[vdW-DF2] Ni2Ag2Sn3 in Amm2: calculated E_gap = 0.00 eV
[HSE06 hybrid DFT] ordered Mg0.4Zn0.6S0.2Se0.8 in R3m: calculated E_gap = 2.71 eV
[HSE06 hybrid DFT] ordered Tl2Cd0.5Hg0.5SiTe4 in P-42m: calculated E_gap = 1.15 eV
[r2SCAN meta-GGA] MnFeHfSi2 in I-4m2: calculated E_gap = 0.00 eV
[MS2] Sc2LiAgTe4 in Ima2: calculated E_gap = 0.55 eV
[vdW-DF2] NiPtSe2 in Pnnm: calculated E_gap = 0.00 eV
[LAK] WNb2S6 in P-6m2, at 2 GPa: calculated E_gap = 0.00 eV
[HSE06 hybrid DFT] MoPdTe4 in Cm: calculated E_gap = 0.00 eV
[rev-vdW-DF2] Pb2Se3 in R-3c: calculated E_gap = 0.00 eV
[DFT (PBEsol)] AuCu3-type GdSn3 (remark: not the ground state): calculated E_gap = 0.00 eV
[MVS] Ca2BaI6 in P-31m, at a pressure of 1 GPa: calculated E_gap = 4.14 eV
[r2SCAN+rVV10] C9Fe3O9Te2 in P-1, at a pressure of 1.5 GPa: calculated E_gap = 1.89 eV